Computed values

At the r²SCAN level, the (100) face of orthorhombic barium strontium copper oxide (BaSrCuO₃) (Pmmn) (film thickness 7.4 Å) (remark: doubtful: it includes the strain energy of another functional's geometry) shows a surface energy of 1.12 J/m².
At the GGA-PBEsol level, a neutral nitrogen-on-carbon antisite defect (site 2 of 3) in monoclinic HfTi₅C₃N₃ (Pm) (24-atom supercell, referenced to the pure elements) (remark: doubtful: it includes the strain energy of another functional's geometry) shows a formation energy E_f of -2.52 eV.
At the r²SCAN level, tetragonal strontium calcium titanium oxide (SrCaTi₂O₆) (I4̄2m) shows a ΔH_f of -3.48 eV per atom.
According to GGA-PBE, orthorhombic cobalt tungsten phosphide (CoWP) (Pnma) has an a of 5.790 angstrom, a cell length b of 3.758 angstrom, a cell length c of 6.755 angstrom, a density of 12.37 g/cm³, a mean nearest-neighbor separation of 2.256 angstrom and a separation of the closest pair of atoms of 2.192 angstrom.